beta-Si3N4 [P63/m], Ti on Si's site next to a vacancy of N, on the N site with 3 Si neighbours at a mean 1.73 Å, net spin 0 μB at charge +3 and 1 μB at charge +2, in a metastable form at charge +3 by DD-r2SCAN (remark: one charge is never the lowest (negative U)) -> (2+/3+) level relative to the valence band maximum 0.78 eV, (2+/3+) level's depth below the conduction band minimum 6.17 eV
amorphous InZnO_x (In/Zn = 1/3), O atom (bonded to 5 Zn; 3.91 Å from the defect) at interstitial H (charge -1; as a hydroxyl; nearest metals Zn at 2.3 Å, Zn at 2.5 Å, Zn at 2.7 Å, In at 2.7 Å and In at 2.7 Å) by HSE06 on r2SCAN geometries (remark: such values missed their lab check; a learned potential made the glass; it may ionize in a larger cell; metals trap two of the electrons, and in HSE06 such forms are almost never as stable as charge +1) -> ¹⁷O QCC (C_Q) 2.88 MHz